Calculations on Mg2Rh4Ga3 (#12) with DFT (r2SCAN) yield an occupation n_4d per Rh atom of 8.6, an EF-referenced center of mass of the occupied Rh 4d partial DOS of -2.31 eV, an occupation n_4s per Ga atom of 1.2, an EF-referenced center of mass of the occupied Ga 4s partial DOS of -7.08 eV, an occupation n_4p per Ga atom of 2.3 and an EF-referenced center of mass of the occupied Ga 4p partial DOS of -3.50 eV.